Simulation summary

crystal  method  remark  result
glassy Te-As-Ge (36 at.% As and 20 at.% Ge, balance Te)  r2SCAN+rVV10  a learned potential made the glass  density 5.253 g/cc; elastic modulus (E) 24.0 GPa; mean coordination number (MCN) 2.78; average bond length 2.591 Å; ΔE_form 0.0838 eV/atom
glassy Ge-Se-As (37 at.% Se and 24 at.% As, balance Ge)  r²SCAN  a learned potential made the glass  total dielectric constant (electronic + ionic) 19.8
glassy aluminum tellurium oxide (Al0.42Te0.58O1.79)  r2SCAN with HSE06's shift  a learned potential made the glass  theoretical Tauc optical gap 4.04 eV; index of refraction at 633 nm 1.946
glassy zirconium bismuth titanium hafnium oxide (Zr0.58Bi0.19Ti0.16Hf0.07O1.905)  r2SCAN+rVV10  a learned potential made the glass  density 6.229 g/cc; elastic modulus (E) 114 GPa; ⟨CN_cation⟩ 6.21; average bond length 2.141 Å; ΔE_form -3.22 eV/atom
glassy Te-S-Se-Sb (31 at.% S, 22 at.% Se and 12 at.% Sb, balance Te)  r2SCAN+rVV10  a learned potential made the glass  density 4.630 g/cc; elastic modulus (E) 16.3 GPa; average bond length 2.550 Å; ΔE_form 0.0350 eV/atom
glassy Ge-Te-Se (35 at.% Te and 29 at.% Se, balance Ge)  r2SCAN+rVV10  a learned potential made the glass  density 4.921 g/cc; elastic modulus (E) 22.0 GPa; mean coordination number (MCN) 2.71; average bond length 2.534 Å; ΔE_form -0.0528 eV/atom
glassy Se-Si (35 at.% Si, balance Se)  r2SCAN with HSE06's shift  a learned potential made the glass; this method failed a lab check: Tauc gap, between like materials  theoretical Tauc optical gap 2.62 eV
glassy Te-Sb-Ge (40 at.% Sb and 11 at.% Ge, balance Te)  r2SCAN with HSE06's shift  a learned potential made the glass; this method failed a lab check: Tauc gap, between like materials  theoretical Tauc optical gap 0.526 eV
glassy indium aluminum gallium tin oxide (In0.36Al0.26Ga0.24Sn0.14O1.57)  r²SCAN  a learned potential made the glass  total dielectric constant (electronic + ionic) 13.1
amorphous Al81Si19 oxide  r²SCAN  a learned potential made the glass  total dielectric constant (electronic + ionic) 7.63
amorphous Ge17S53Te30  r2SCAN with HSE06's shift  a learned potential made the glass; this method failed a lab check: Tauc gap, between like materials  theoretical Tauc optical gap 1.24 eV
glassy silicon zinc strontium oxide (Si0.58Zn0.33Sr0.09O1.58)  r2SCAN with HSE06's shift  a learned potential made the glass  theoretical Tauc optical gap 4.89 eV; index of refraction at 633 nm 1.619
glassy bismuth lead oxide (Bi0.55Pb0.45O1.275)  r²SCAN  a learned potential made the glass  total dielectric constant (electronic + ionic) 20.5
amorphous Nb58Ti27Ga15 oxide  r²SCAN  a learned potential made the glass  total dielectric constant (electronic + ionic) 22.4
glassy Te-Sb-As-Sn (27 at.% Sb, 22 at.% As and 15 at.% Sn, balance Te)  r2SCAN with HSE06's shift  a learned potential made the glass; this method failed a lab check: Tauc gap, between like materials  theoretical Tauc optical gap 0.295 eV
glassy Te-S-In (17 at.% S and 7 at.% In, balance Te)  r2SCAN+rVV10  a learned potential made the glass  density 5.377 g/cc; elastic modulus (E) 20.0 GPa; mean coordination number (MCN) 2.47; average bond length 2.732 Å; ΔE_form 0.0118 eV/atom
glassy Si-La-O (cation ratio Si:La = 90:10)  r2SCAN with HSE06's shift  a learned potential made the glass  index of refraction at 633 nm 1.530
glassy Si-Zn-O (cation ratio Si:Zn = 86:14)  r2SCAN+rVV10  a learned potential made the glass  density 2.505 g/cc; elastic modulus (E) 66.0 GPa; ⟨CN_cation⟩ 3.94; average bond length 1.662 Å; ΔE_form -2.81 eV/atom
glassy Si17Hf11.3Al9.5O44.8N17.4  r²SCAN  a learned potential made the glass  total dielectric constant (electronic + ionic) 10.1
glassy Se-Si (9 at.% Si, balance Se)  r2SCAN+rVV10  a learned potential made the glass  density 4.001 g/cc; elastic modulus (E) 12.2 GPa; mean coordination number (MCN) 2.17; average bond length 2.339 Å; ΔE_form -0.0374 eV/atom
amorphous Hf61Ti25Ta14 oxide  r2SCAN with HSE06's shift  a learned potential made the glass  theoretical Tauc optical gap 4.33 eV; index of refraction at 633 nm 2.177
glassy Se-Si-Ag-Sb (24 at.% Si, 15 at.% Ag and 10 at.% Sb, balance Se)  r2SCAN with HSE06's shift  a learned potential made the glass; this method failed a lab check: Tauc gap, between like materials  theoretical Tauc optical gap 1.30 eV
glassy (Al0.78La0.22)2O3  r2SCAN with HSE06's shift  a learned potential made the glass  index of refraction at 633 nm 1.773
glassy Si26B12.8O41N20.2  r2SCAN+rVV10  a learned potential made the glass  density 2.324 g/cc; elastic modulus (E) 94.5 GPa; ⟨CN_cation⟩ 3.64; average bond length 1.599 Å; ΔE_form -2.12 eV/atom
glassy Se-Si-S-Ge (43 at.% Si, 7 at.% S and 5 at.% Ge, balance Se)  r2SCAN with HSE06's shift  a learned potential made the glass; this method failed a lab check: Tauc gap, between like materials  theoretical Tauc optical gap 1.82 eV
amorphous Si66Zr19La15 oxynitride with 59% N  r²SCAN  a learned potential made the glass  total dielectric constant (electronic + ionic) 14.1
glassy indium tin aluminum hafnium oxide (In0.38Sn0.36Al0.18Hf0.08O1.72)  r2SCAN+rVV10  a learned potential made the glass  density 6.610 g/cc; elastic modulus (E) 144 GPa; ⟨CN_cation⟩ 5.72; average bond length 2.077 Å; ΔE_form -2.20 eV/atom
melt-quenched amorphous Co-Fe-P (19 at.% Fe and 14 at.% P, balance Co)  r²SCAN  a learned potential made the glass  density 8.100 g/cc; mean coordination number (MCN) 12.3; average bond length 2.506 Å; ΔE_form -0.0581 eV/atom
glassy Te-Si-Ge-Sb (11 at.% Si, 6 at.% Ge and 6 at.% Sb, balance Te)  r2SCAN+rVV10  a learned potential made the glass  density 5.253 g/cc; elastic modulus (E) 19.2 GPa; mean coordination number (MCN) 2.52; average bond length 2.704 Å; ΔE_form 0.0538 eV/atom
glassy Ge-S-Se (40 at.% S and 11 at.% Se, balance Ge)  r2SCAN+rVV10  a learned potential made the glass  density 3.909 g/cc; elastic modulus (E) 34.1 GPa; mean coordination number (MCN) 2.96; average bond length 2.389 Å; ΔE_form -0.159 eV/atom
glassy titanium aluminum oxide (Ti0.65Al0.35O1.825)  r2SCAN with HSE06's shift  a learned potential made the glass  theoretical Tauc optical gap 4.17 eV; index of refraction at 633 nm 2.166
glassy zirconium hafnium tantalum oxide (Zr0.49Hf0.28Ta0.23O2.115)  r2SCAN with HSE06's shift  a learned potential made the glass  theoretical Tauc optical gap 4.85 eV; index of refraction at 633 nm 2.165